PBEsol run on MgTaRh₂ (110) surface (space group No. 123), 4.3 Å slab finished: density of states N(E) averaged over approximately E_F ± 0.2 eV = 0.800 states/eV per atom